Compound & Space group & Case & Theory & Result \\
\hline
c-BN & - & ε_[001] = +1.2%, uniaxial & PBEsol+D3 & energy relative to the unstrained structure 1.962 meV/atom; applied uniaxial stress (σ > 0 for tension) 8.953 GPa \\
TaLiNa2S4 & P-42m, No. 111 & ε_[100] = +2%, uniaxial & DFT-PBEsol & energy relative to the unstrained structure 1.059 meV/atom; applied uniaxial stress (σ > 0 for tension) 0.468 GPa \\
B4 MgSe & - & (10-10) biaxial strain, ε = -1.5% & r2SCAN+rVV10 & energy relative to the unstrained structure 2.671 meV/atom; avg. in-plane stress (+ = tension) -1.067 GPa \\
CdHg2Zn2Se5 & I-4m2 & +2% biaxial strain in the (001) plane & vdW-DF-cx & energy relative to the unstrained structure 2.456 meV/atom; avg. in-plane stress (+ = tension) 0.755 GPa \\